Cs2GeBr3Cl2I in Cm by AM05 (remark: doubtful: it includes the strain energy of another functional's geometry) → enthalpy of mixing ΔH_mix from the I4mm end members Cs2GeCl5I and Cs2GeBr5I 2.357 meV per atom